GGA-PBE gives Na2LiTlTe3 (P4/mmm, #123) (remark: doubtful: the cell and its end members may not have kept one structure) a ΔE_mix vs. Pm-3m Li3TlTe3 and Pm-3m Na3TlTe3 of 5.285 meV/atom.